zinc-blende gallium arsenide, $\mathrm{Ta_{Ga}}$, charge 0, spin 1, about Td symmetry, nucleus: As with 3 Ga at 2.46 Å and 1 Ta at 2.52 Å, 2.52 Å from the atom with the most spin, mean of 4 alike
functional: HSE06
remark: the isotropic part lacks core polarization; in a test radical the isotropic part was over 25% off the all-electron value
isotropic ⁷⁵As hyperfine coupling a: -48.7 MHz
axial ⁷⁵As hyperfine coupling b (A∥ = a + 2b): -2.75 MHz